r2SCAN+rVV10 gives a Zr atom (bonded to 3 N and 5 C, and to N of the surface) of intact adsorbed ZrCp(NMe2)3 on amorphous Si3N4 with 4.3 NH2 and 4.3 NH per nm² (coverage 0.86 per nm²) (remark: one small patch, and a learned potential made the glass; the surface is metastable, as it has a lower form; partly dissociated, with a bond stretched by over 18%; a bond of the surface opens) a minimum bond distance r_min(Zr–N) of 2.08 Å, a distance from Zr to its farthest bonded N neighbor of 2.53 Å, a minimum bond distance r_min(Zr–C) of 2.51 Å, a distance from Zr to its farthest bonded C neighbor of 2.54 Å, a Zr(adsorbate)-N(surface) bond distance of 2.39 Å and a vertical distance above the highest heavy atom of the adsorbate-free surface of 1.6 Å.